First-principles data

* an extra Cu atom in amorphous Zn2SiO4, charge -1, mean over cells' lowest sites: r²SCAN (remark: this method missed its lab check; a learned potential made the glass) distance from Cu to its nearest atom 1.92 Å